Pt2CuAl2 (space group P4/mbm, tetragonal) / AM05 / electronic DOS in a window of about ±0.4 eV centered on the Fermi energy: 0.246 states/eV per atom
Ti2Ru2NiAl (space group P3m1), neutral Al vacancy, 36-atom cell / r²SCAN+rVV10 / electronic DOS in a window of about ±0.4 eV centered on the Fermi energy: 0.615 states/eV per atom
WPO5 (space group C2/c, monoclinic), sulfur atom occupying an oxygen lattice site (site 1 of 3), 1 out of 20 / DFT-PBEsol / electronic DOS in a window of about ±0.4 eV centered on the Fermi energy: 0.347 states/eV per atom
Y2TiPd9 (space group P4/mmm, tetragonal), neutral palladium vacancy (site 4 of 4), cell size N_atoms = 24 / DFT-HSE06 / electronic DOS in a window of about ±0.4 eV centered on the Fermi energy: 0.236 states/eV per atom
WTi2VO8 (space group Cmmm), N substituting for O (next to 2 Ti and 1 V), 1 in 16 / vdW-DF-cx (remark: not the ground state) / electronic DOS in a window of about ±0.4 eV centered on the Fermi energy: 0.401 states/eV per atom / spin polarization near the Fermi level: 59.52 % / total magnetization of the cell: 4.976 μB / largest atomic spin magnetic moment: 1.892 μB
Sc3RhIn3Sn2 (space group P31m, trigonal) / DFT-HSE06 / electronic DOS in a window of about ±0.4 eV centered on the Fermi energy: 0.335 states/eV per atom
Sc4Cu3AuGa4 (space group Pm, monoclinic) / DFT-PBEsol / electronic DOS in a window of about ±0.4 eV centered on the Fermi energy: 0.578 states/eV per atom / energy relative to the composition-weighted average of ScCuGa and ScAuGa in their Pnma forms: 4.97 meV/atom
TiNbMo2N4 (space group P-6m2), neutral Nb vacancy, 32-atom cell / DFT-r2SCAN / electronic DOS in a window of about ±0.4 eV centered on the Fermi energy: 0.508 states/eV per atom